bare Si(001) slab with the (2×1) reconstruction, band of the symmetric C-H stretch of CH3 bonded to Si (one mode per cell) at the reacting site after the step SiH3CH3(g) → SiH2CH3* + H* (at the two atoms of one dimer (bare Si and bare Ge)), simulation cell of 2.4 nm² by r2SCAN+rVV10 (remark: not checked against measurements; this method's intensities are noisy on Si and Ge, and weak ones by twofold or more; the product may have lower forms) -> out-of-plane IR intensity per cell 0.2 km/mol
hydroxylated (101) face of α-cristobalite SiO2 with 4.9 OH nm⁻² present as single silanols, band of the skeletal bend at C bonded to three C and N (mixed with the skeletal bend at Mo bonded to three N and O; rock of CH3 bonded to C; the 2nd highest in wavenumber of 3 such; one mode per cell) at the reacting site after the step O-H* + Mo(NtBu)2(NMe2)2 → O-Mo(NtBu)2(NMe2)* + HNMe2, simulation cell of 1.6 nm² by rev-vdW-DF2 (remark: not checked against measurements; the product may have lower forms) -> out-of-plane IR intensity per cell 0.7 km/mol